Simulation summary

## cubic rubidium cadmium trichloride
r2SCAN results
Voigt–Reuss–Hill shear modulus: 15.88 GPa
E_VRH: 41.53 GPa
elastic tensor component C11: 66.02 GPa
elastic tensor component C12: 20.83 GPa
elastic tensor component C44: 12.51 GPa
ν_VRH: 0.307

## manganese aluminum (MnAl) [P4/mmm], -1.5% uniaxial deformation along [001]
r2SCAN results
average volume per atom: 13.3 Å³/atom

## HgCl2 [Fm-3m]
rev-vdW-DF2 results
DOS near E_F (about ±0.2 eV): 0.241 states/eV per atom
mean Fermi velocity ⟨v_F⟩: 1.833 10⁵ m/s

## CaIn2Sb [P4/mmm], at 1.5 GPa
r2SCAN+rVV10+SOC results
average volume per atom: 25.6 Å³/atom